Computed values

Within r2SCAN+rVV10, Mn2WO6 (space group P-31c) is found to have a highest magnetic moment on any atom of 4.04 μB, a magnetization of 0.25 T and an energy advantage of parallel spin alignment over the best alternative arrangement of -69 meV per magnetic atom.
Tl2OsF6 (space group C2/m) was studied in r2SCAN (remark: the magnetic order is undecided), where its highest magnetic moment on any atom equals 0.99 μB and its magnetization equals 0.00 T.
Within PBE, K1 Mn1 Se2 (space group I-4m2) is found to have a highest magnetic moment on any atom of 3.63 μB, a magnetization of 0.43 T, a magnitude of the spin polarisation of the Fermi-level density of states of 100 % and an energy advantage of parallel spin alignment over the best alternative arrangement of 46 meV per magnetic atom.
Hg2FeWO6 (space group C2/m) was studied in r2SCAN+U, where its highest magnetic moment on any atom equals 3.92 μB, its magnetization equals 0.00 T and its energy advantage of parallel spin alignment over the best alternative arrangement equals -46 meV per magnetic atom.